rev-vdW-DF2 predicts that a 3-atom Mo cluster on Si(100)-(2×1), with one NH2 and one H on each dimer, and every NH2 on the same side of the row (lowest form found, including any reaction with the surface) (remark: the same calculation in r2SCAN+rVV10 missed its lab check; an atom lies within the surface; it reacts with the surface, and a lower structure may well be missing) has an energy per metal atom referenced to the bulk phase of the metal of 1.95 eV and an average energy per atom needed to remove all atoms of the cluster from the surface to vacuum as free atoms of 4.81 eV.